DFT results

LDA gives NiAs-type CrSb a density of states within about 0.2 eV of the Fermi level of 0.546 states/eV per atom, a mean Fermi velocity of 4.700 10⁵ m/s, a spin polarisation near the Fermi level of 35.64 % and a largest spin moment on one atom of 3.181 μB. Measurements on it find an ordered moment of 2.7 μB (for Cr, 298 K, neutron diffraction). r²SCAN gives the (010) face of Ta-W-Mo compound Ta$_2$WMo$_2$ (space group Fmmm, No. 69) (thickness t = 6.9 Å) a density of states within about 0.2 eV of the Fermi level of 0.941 states/eV per atom.